First-principles data

| formula | space group | system | method | result |
|---|---|---|---|---|
| Ti6PdAu | Pm-3 | - | optPBE-vdW | formation energy from the elements -0.35 eV atom⁻¹ |
| BrCl₂HRb₄ | P2/m | -0.5% uniaxial strain along [100] | GGA-PBEsol | volume 34.8 Å^3/atom |